Calculated properties

1. lanthanum-doped ZrO2 in the polar Pca2_1 phase, La on 6.25% of cation sites with compensating V_O on 1.56% of O sites, in-plane lattice fixed to the polar phase's (001) plane at 0% biaxial strain, most stable orientation of this phase, one Zr30La2O63 special quasirandom structure: r2SCAN+rVV10 effective coordination number around La 6.6, mean bond length around La 2.395 angstrom, effective coordination number around Zr 6.6, mean bond length around Zr 2.144 angstrom, effective coordination number around O 3.3, mean bond length around O 2.149 angstrom